DFT results

Compound & Case & Functional & Remark & Reverse activation energy [eV] \\
\hline
a Si dangling bond (backed by two C and one N) near the interface of nitrided SiO2 on 4H-SiC(11-20) & 0.6 Å into the 4H-SiC from interface 2, total charge +1, reaction: Si-H → bare Si + H in a nearby bond & r2SCAN meta-GGA & one path at one site in one model; an end point may not be fully relaxed; the same calculation in HSE06 missed its lab check & 0.18 \\
V_N near the Si$_{3}$N$_{4}$/Al$_{0.25}$Ga$_{0.75}$N interface on the polar faces of Al$_{0.25}$Ga$_{0.75}$N & 1.2 Å into the amorphous Si3N4 from interface 1, the metal face, (0001), of Al0.25Ga0.75N against Si3N4, total charge +2, reaction: H in the N vacancy → the vacancy + H on a nearby anion & HSE06 hybrid DFT & one path at one site in one model; a higher saddle may be missing; more than one step, with one saddle converged; the products have a lower arrangement; not checked against measurements & 2.44 \\
Si(111) with a full layer of H, one on each top Si atom & etch step Cl(g) → Cl (on the site's own Si), with the surface's Si-Si (the named bond) parted (the first reaction of Cl• near the Si-Si back bond of (*Si)2SiCl2; once the site has reacted with 1 HCl), surface unit cell of 1.15 nm² & r2SCAN+rVV10 & this method missed its lab check on barriers; a barrierless path may exist; another bond may react more easily; its electronic state is in doubt; semilocal DFT tends to lower or remove radicals' barriers; the etchant has already bound at the start; the path was followed in a higher electronic state; the saddle covers only part of the step; the saddle may be that of another motion & 0.65 \\
F/H-terminated AlN(10$\bar{1}$0) (one F per surface Al, one H per surface N) & etch step *AlF + HF(g) → *AlF-F + H (on 1 N) (HF splitting its H-F bond), 0.93 nm² supercell & RPBE//r2SCAN+rVV10 & not checked against measurements; a higher saddle may lie on the way; the saddle covers only a later part of the step; the saddle covers only part of the step & 1.11 \\